DFT results

MgGaAlF6 in P312 by DFT-r2SCAN -> bulk modulus K 45 GPa
half-Heusler MgAgAs by DFT-r2SCAN -> bulk modulus K 67 GPa
KGdTe4 in P4/nbm by r2SCAN+rVV10 -> bulk modulus K 31 GPa
Co3O5F in P2/m by r2SCAN+U -> bulk modulus K 200 GPa